Calculated properties

## hexagonal Ru in P6₃/mmc, Br atom adsorption on the (0001) surface, unreconstructed vicinal (01-19), alternating A and B steps, mean terrace width 10.5 Å, Br in the fcc hollow at the A step (close-packed, square microfacet), one per 8.1 Å of step, bonded to 1 step-foot and 2 terrace Ru
DFT-PBEsol results
z − z(unrelaxed step edge): -0.10 Å
Δx from the unrelaxed step edge (+x towards the lower terrace): 3.11 Å
shortest bromine-ruthenium distance: 2.55 Å